Simulation summary

NaCdSb (P6₃/mmc, no. 194) by DFT-PBEsol => lowest zone-centre optic mode frequency (negative when imaginary) -65.75 cm^-1